{"formula": "SiS2F5", "sg": "C2/m, #12", "xc": "MS-B86bl", "density of states within about 0.4 eV of the Fermi level [states/eV per atom]": 0.139}
{"formula": "Pt2Zn5Au", "sg": "I4/mmm", "xc": "r²SCAN", "density of states within about 0.4 eV of the Fermi level [states/eV per atom]": 0.259, "highest zone-centre vibration of the computed cell [cm⁻¹]": 192.4, "energy of mixing from PtAu3 and PtZn3 in the P4/mmm structure [meV/atom]": -144.6}
{"formula": "Sc3Co6ZnIn2", "sg": "C2/m, #12", "xc": "AM05", "density of states within about 0.4 eV of the Fermi level [states/eV per atom]": 0.839}
{"formula": "TiNbO4", "sg": "I-4m2, #119", "xc": "vdW-DF2", "density of states within about 0.4 eV of the Fermi level [states/eV per atom]": 0.685, "spin polarisation near the Fermi level [%]": 46.83, "largest spin moment on one atom [μB]": 0.480}
{"formula": "Ti2Al3Ag3", "sg": "Pm", "xc": "AM05", "remark": "doubtful: the cells may differ in a second way, such as a distortion that only some of them made, so their differences needn't come from the stated change", "density of states within about 0.4 eV of the Fermi level [states/eV per atom]": 0.577}
{"formula": "Ba2SnBi", "sg": "P4/mmm", "xc": "r²SCAN+SOC", "density of states within about 0.4 eV of the Fermi level [states/eV per atom]": 0.510}
{"formula": "CuSiS3", "sg": "Pmma, #51", "xc": "r²SCAN+D3(BJ)", "density of states within about 0.4 eV of the Fermi level [states/eV per atom]": 0.347, "shear modulus (Hill average) [GPa]": 16.29, "Young's modulus (Hill average) [GPa]": 42.14, "highest zone-centre vibration of the computed cell [cm⁻¹]": 550.1, "Poisson's ratio (Hill average)": 0.293}
{"formula": "YCo2Ni2Sn", "sg": "Cmmm, #65", "xc": "DFT-LDA", "density of states within about 0.4 eV of the Fermi level [states/eV per atom]": 1.175, "spin polarisation near the Fermi level [%]": -37.38, "largest spin moment on one atom [μB]": 0.901}
{"formula": "Ta2Pt", "sg": "P4/nmm, #129", "xc": "r²SCAN+SOC", "density of states within about 0.4 eV of the Fermi level [states/eV per atom]": 0.752}
{"formula": "Co4Al4Si3Ge", "sg": "I4mm, #107", "xc": "GGA-PBEsol", "density of states within about 0.4 eV of the Fermi level [states/eV per atom]": 0.524, "shear modulus (Hill average) [GPa]": 78.63, "Young's modulus (Hill average) [GPa]": 201.5, "highest zone-centre vibration of the computed cell [cm⁻¹]": 445.0, "energy of mixing from CoAlGe and CoAlSi in the P4/nmm structure [meV/atom]": 2.819, "Poisson's ratio (Hill average)": 0.281}
{"formula": "Hf3Au6Zn2Ga", "sg": "Immm", "xc": "r²SCAN", "density of states within about 0.4 eV of the Fermi level [states/eV per atom]": 0.309}
{"formula": "ZrW2AlC2", "sg": "P63/mmc, #194", "xc": "HSE", "density of states within about 0.4 eV of the Fermi level [states/eV per atom]": 0.370}